Simulation summary

crystal; system; theory; remark; result
thermal ALD of Rh on Rh(111) from RhH(PF3)4, then HCHO; doses: 10 Pa for 2 s then 100 Pa for 10 s, with 5 s purges; a mean-field microkinetic model on optB88-vdW//rev-vdW-DF2 (worse than guessing on published processes); "this model missed its lab check; no growth of Rh, with solid C favoured; that may be false, as this functional puts deposition too far uphill; the precursor alone deposits more if its residues can form a compound"; net Rh deposition per ALD cycle at 400 °C 0.015 atoms/nm²
thermal ALD of RhSi on Si-terminated MnP-type RhSi(011) (axes b < a < c) from RhCp(CO)2, then SiHCl3, then H2; doses: 10 Pa for 2 s then 100 Pa for 10 s then 100 Pa for 10 s, with 5 s purges; a mean-field microkinetic model on r2SCAN+rVV10//rev-vdW-DF2 (worse than guessing on published processes); "this model missed its lab check; the model has no sink for the precursor's carbon, so any that stays limits growth; some by-products' volatility is assumed; self-limited growth, off the film's composition; the amount may depend on the film's assumed reach"; "net Rh deposition per ALD cycle at 400 °C 4.2 atoms/nm²; net Si deposition per ALD cycle at 400 °C 2.5 atoms/nm²"